Simulation summary

With r2SCAN, we obtain for a V_S× center (site 4 of 4) in Cd₅MgS₄Te₂ [P3m1, trigonal] (cell size N_atoms = 36) a calculated widest gap near the Fermi level of 0.748 eV and a calculated gap between filled and empty levels of 0.748 eV.

With PBEsol, we obtain for a Ru_Sc× center (next to 4 Pt and 4 Ru) in PtRu₂Sc₃ [P-3m1, trigonal] (36-site supercell, all Δμ = 0 relative to the elemental phases) a formation energy of 2.92 eV.

Calculations on a Fe_Nb× center in GaNiFeNb [I-4m2, tetragonal] (cell size N_atoms = 32) with r2SCAN+rVV10 yield a spin polarisation near the Fermi level of -9.15 % and a largest spin moment on one atom of 2.790 μB.

With r2SCAN, we obtain for GaMgPd₄Y₆ [I4/mmm, tetragonal] a bulk modulus of 74 GPa.

With rVV10, we obtain for HfPtS3Se [Pm] a calculated smallest direct gap of 0.791 eV.

With AM05, we obtain for a Bᵢ× center in Ga₂Mg₄Sr [Cmmm, orthorhombic] (cell size N_atoms = 42) a density of states within about 0.4 eV of the Fermi level of 0.406 states/eV per atom.

Calculations on a freestanding sheet of ZrSSe [Pmn2₁, orthorhombic] (thickness of 5 layers) with rVV10 (remark: doubtful) yield an ionization potential of 5.83 eV.

With r2SCAN+D3(BJ), we obtain for a V_Pd× center in Pd₂ZrSr [P4/mmm, tetragonal] (cell size N_atoms = 32) a density of states within about 0.4 eV of the Fermi level of 0.606 states/eV per atom.

Calculations on HfW₂O₈ (hafnium tungstate) [C2/m, monoclinic] with PET-MAD-S 1.6+D3(BJ) (machine-learned potential) (remark: doubtful: it relaxed to a cell whose proportions differ from the given one's by over 8%) yield a volume of 14.8 Å³ per atom.

Calculations on a Pd_Y× center in Pd₉TiY₂ [P4/mmm, tetragonal] (24-site supercell, all Δμ = 0 relative to the elemental phases) with r2SCAN yield a formation energy of 3.54 eV.

Calculations on Ta₅Ti₂ [I4/mmm, tetragonal] with EAM (force field) yield a volume of 18.0 Å³ per atom.

Calculations on a Cu₂Ni₇La₃(100) slab [C2/m, monoclinic] (8.2 Å slab) with SevenNet-0 (machine-learned potential) yield a surface energy of 1.17 J/m².